DFT results

[r2SCAN] SrAu3Sn3 (No. 59), (001) surface, slab thickness = 9.5 Å: mean distance to the nearest neighbour = 2.880 Å, distance between the film's outermost nuclei = 7.622 Å, shortest distance between two atoms = 2.781 Å
[PET-OMat-S (machine-learned potential)] Ti4C2GeSn (No. 187): volume = 14 Å³ per atom
[HISS] RbKSb2S4 (No. 5), (100) surface, slab thickness = 15.2 Å: ionization energy = 5.3 eV
[MACE-MPA-0 (machine-learned potential)] FeIr3 (No. 123), Pb at the Ir position (PbIr) (site 2 of 2), 1 out of 24: substitution energy = 2.3 eV
[r2SCAN] Ti3Ru (No. 123), (110) surface, slab thickness = 6.4 Å: work function = 4.3 eV
[PBEsol] Zr2MoSi6 (No. 21), (001) surface, slab thickness = 6.7 Å: work function = 3.4 eV
[r2SCAN+rVV10] fct CoPt, Ti at the Pt position (TiPt), 1 out of 16 (remark: doubtful): substitution energy = -0.9 eV
[rev-vdW-DF2] Pd2AuSn4 (No. 166): density of states within about 0.4 eV of the Fermi level = 0.353 states/eV per atom
[PBEsol] TiAl2 (I41/amd), Ni substituting for Ti, 1 in 8: lattice constant a = 3.922 Å, lattice constant c = 23.90 Å, mean distance from the doped site to its 12 nearest neighbours = 2.770 Å, change in volume per atom = -1.547 %
[PET-MAD-S 1.6 (machine-learned potential)] Pt2Cu (No. 156), neutral Pt vacancy (VPt) (site 1 of 4), 36-site supercell, μ_Pt at the Pt-rich limit: formation energy = 1.6 eV
[HSE06] HfCrSi (No. 62), (010) surface, slab thickness = 6.8 Å: calculated band gap = 0.0 eV
[PBEsol] YScTe (P4/nmm) (remark: without LO-TO splitting): highest zone-center phonon = 271 cm⁻¹
[PBEsol] Co2PtNi2 (C2/m), (001) surface, 4.0 Å film: work function = 4.3 eV
[PBEsol] RuRhPt2Al4 (P4mm), (110) surface, 6.5 Å film: work function = 4.9 eV
[rMS-RPBEl] IrO2 (iridium dioxide) (No. 136), Pd at the Ir position (PdIr), 1 out of 8: density of states within about 0.4 eV of the Fermi level = 0.506 states/eV per atom
[r2SCAN] Ti6MoCo5 (Immm) (remark: doubtful): volume = 14 Å³ per atom
[PBEsol] Ca2Ni3GaGe4 (P-4m2): density of states within about 0.4 eV of the Fermi level = 0.451 states/eV per atom
[BEEF-vdW] L10 AuCu, Ti at the Cu position (TiCu), 1 out of 16: density of states within about 0.4 eV of the Fermi level = 0.360 states/eV per atom
[PBEsol] Au2ZnAt4 (No. 111), Hg at the Au position (HgAu), 1 out of 8: substitution energy = 0.1 eV
[r2SCAN] Cd2HgZnTe4 (No. 25), neutral antisite Cd on the Zn sublattice (CdZn), 32-site supercell: mean outward shift of the defect site's first shell of neighbours = 0.152 Å, largest shift of a host atom = 0.157 Å
[SOGGA] La4Pt (No. 87), Ag at the Pt position (AgPt), 1 out of 5: density of states within about 0.4 eV of the Fermi level = 1.248 states/eV per atom
[r2SCAN] Hf2Co3Ge (P63/mmc), (10-10) surface, 8.6 Å film: mean distance to the nearest neighbour = 2.491 Å, distance between the film's outermost nuclei = 7.312 Å, shortest distance between two atoms = 2.289 Å
[PBEsol+DMFT] Zr4V2C3N3 (P3m1), Co substituting for V (next to 6 N), 1 in 6: largest lasting moment of a d shell in the paramagnet = 1.836 μB, largest instantaneous moment of a d shell = 2.018 μB
[HSE06] Pd2AuCuSn4 (No. 164), (11-20) surface, slab thickness = 10.3 Å (remark: doubtful: it includes the strain energy of another functional's geometry): surface energy = 0.9 J/m²
[PBEsol] A15 triniobium aluminide, Rh at the Nb position (RhNb), 1 out of 24: substitution energy = -1.3 eV
[r2SCAN] Ni2B (dinickel boride) (No. 62), neutral interstitial B (B_i), 24-site supercell, μ_Ni at the Ni-rich limit: formation energy = 1.6 eV
[r2SCAN+rVV10] CuSnSb (No. 156): lattice constant a = 4.055 Å, lattice constant c = 4.779 Å, density = 7.419 g/cm³, mean distance to the nearest neighbour = 2.615 Å, mean distance from Cu to its 6 nearest neighbours = 2.629 Å
[r2SCAN] Y5InAl2 (No. 69), neutral In vacancy (VIn), 32-atom cell, μ_i = μ_i(pure element): formation energy = 3.0 eV
[LDA] Ag2CuSnSe4 (I-4): density of states within about 0.4 eV of the Fermi level = 0.533 states/eV per atom
[r2SCAN+rVV10] Zr10Si7 (No. 162), Ti at the Zr position (TiZr) (site 1 of 3), 1 out of 30: density of states within about 0.4 eV of the Fermi level = 0.566 states/eV per atom
[WC] Ag2HgSiSe4 (No. 121), (100) surface, slab thickness = 5.8 Å: electron affinity = 4.2 eV
[HSE06] Sn2TeSeO10 (No. 5): density = 4.691 g/cm³, mean distance to the nearest neighbour = 1.780 Å, lattice constant a = 7.041 Å, lattice constant b = 9.132 Å, lattice constant c = 7.258 Å, β of the conventional cell = 113.6 °